With r2SCAN, we obtain for Zn3Sn3Se5Te (C2/m) a lattice constant a of 12.94 Å, a lattice parameter b of 5.732 Å, a c-axis length of 8.184 Å, a mass density of 6.228 g/cm^3, a mean nearest-neighbor separation of 2.784 Å and a cell angle beta (conventional cell) of 109.3 degrees.
Experimentally, unstrained MgTiO3 (R-3) has a band gap of 3.7 eV (298 K). With AM05, we obtain for LiNbO3-type magnesium titanate (ε_biax = +2% in the (0001) plane, all other strains zero) a calculated minimum vertical band gap of 3.622 eV.